Simulation summary

Compound  Symmetry  Functional  Result
CaPb3Se4  #221  r2SCAN+rVV10  V/N 28.3 Å^3/atom
chalcopyrite LiInTe2  I-42d  r2SCAN+rVV10  lattice contribution to the thermal conductivity at room temperature, maximized over direction (Boltzmann equation, r2SCAN functional) 5.30 W/m-K
ScZr2N2  #71  r²SCAN  300 K resistivity of 8-nm-wide square nanowires from r2SCAN, corrected for spin-orbit interaction where applicable 38.9 μΩ-cm; Drude relaxation time at room temperature (r2SCAN, with any spin-orbit correction) 6.6 fs; Ziman resistivity ρe-ph at T = 77 K (r²SCAN plus SOC correction, if any) 3.40 μΩ-cm; plasma energy ħω_p calculated with r2SCAN, including any SOC shift 4.33 eV; (1/ρ)(dρ/dT) of the phonon-limited resistivity at room temperature in r2SCAN with any SOC correction 0.428 % per K; ρ_max/ρ_min over crystal directions 1.63
Ca3Ta2O8  #88  a fit to the RPA's screening (on r2SCAN's bands)  screening parameter 1.39 Å⁻¹